1. α-cristobalite SiO2(101) with 4.9 single silanols per nm², surface O atom (bonded to H and Si, and to Co of the adsorbate; level with the adsorbate-free surface's top heavy atom) beside the adsorbed product of the step O-Co(C5H5)* + HCOOH → O-Co(O2CH)* + CpH (earlier: CoCp2 binds at O-H and loses Cp as CpH), coverage 0.61 per nm²: r2SCAN+rVV10 (remark: the product may have lower forms) bonded O–H distance 0.97 Å, bonded O–Si distance 1.67 Å, substrate–adsorbate bond distance d(O–Co) 2.06 Å
2. hydroxylated monoclinic ZrO2(-111), with 4.5 bridging OH per nm², surface O atom (bonded to H and Zr; accepting an H bond from O; 0.4 Å above the adsorbate-free surface's top heavy atom) beside intact adsorbed MeSO3H, coverage 0.75 per nm²: r2SCAN+rVV10 (remark: at best metastable, as a reacted form is lower; a bond of the surface opens) bonded O–H distance 0.96 Å, bonded O–Zr distance 2.05 Å, H···A distance as acceptor A in O–H···A 2.18 Å
3. β-Si3N4(0001) surface with 6.0 OH and 6.0 NH groups per nm², surface O atom (bonded to H and Si, and to Mg of the adsorbate; donating an H bond to N; level with the adsorbate-free surface's top heavy atom) beside intact adsorbed MgCp2, surface coverage 0.67 nm⁻²: r2SCAN+rVV10 (remark: the surface is metastable, as it has a lower form) bonded O–H distance 0.99 Å, bonded O–Si distance 1.66 Å, substrate–adsorbate bond distance d(O–Mg) 2.17 Å, hydrogen-bond distance from the donated H to the N acceptor 1.81 Å
4. adsorbate-free wurtzite-type ZnO(10-10), surface O atom (bonded to H and 3 Zn; 0.1 Å below the adsorbate-free surface's top heavy atom) beside reacted acetylacetone (enol) (split into C5H7O2 (on Zn) and H (on O)), surface coverage 0.75 nm⁻²: r2SCAN+rVV10 (remark: other products may be lower) bonded O–H distance 0.96 Å, minimum bond distance r_min(O–Zn) 2.02 Å, distance from O to its farthest bonded Zn neighbor 2.08 Å